[rev-vdW-DF2] reaction NH3* → NH2* + H* on Ru(0001) precovered with 2.9 tmm per nm², 1.02 nm² cell, tmm: trimethylenemethane (remark: not checked against measurements): ΔEr (each adsorbed species calculated separately) = -0.39 eV
[optB88-vdW//rev-vdW-DF2] BCl2* → BCl* + Cl* on Mo(111) (remark: not checked against measurements): ΔEr (each adsorbed species calculated separately) = -1.28 eV